Computed values

1. Y2Ni2Ga (C2/c): r2SCAN interband ε2 at 0.5 eV 76, interband ε2 at 0.75 eV 52, interband ε2 at 1 eV 40, interband ε2 at 1.25 eV 31, interband ε2 at 1.5 eV 26, interband ε2 at 2 eV 18